Calculated properties

| Formula | Space group | expt. | Functional | Resistivity ρ at 300 K [μΩ cm] |
|---|---|---|---|---|
| A15 Mo3Si | Pm-3n | resistivity 21.6 μΩ cm (293 K) | DFT (r2SCAN) | 13.0 |
| MgIr2 | P63/mmc | - | PBEsol+SOC | 50.0 |
| rhombohedral AsSb2Te | R-3m | - | PBEsol+SOC | 19.0 |
| cubic Cu4InMg | F-43m | - | DFT (r2SCAN) | 9.0 |
| tetragonal P2Rh2Sr | I4/mmm | - | DFT (r2SCAN) | 37.0 |
| orthorhombic Rh3Si2Y | Imma | - | DFT (r2SCAN) | 23.0 |
| tetragonal Au2Si2Sm | I4/mmm | - | DFT (r2SCAN) | 16.0 |
| tetragonal ErGe2Ni2 | I4/mmm | - | DFT (r2SCAN) | 23.0 |
| L12 Ni3Ge | Pm-3m | - | DFT (r2SCAN) | 38.0 |
| cubic PaO2 (protactinium dioxide) | Fm-3m | - | DFT (r2SCAN) | 37.0 |
| tetragonal Ga6LaPd | P4/mmm | - | DFT (r2SCAN) | 24.0 |
| tetragonal IrSi2Zr2 | P4/mbm | - | PBEsol+SOC | 81.0 |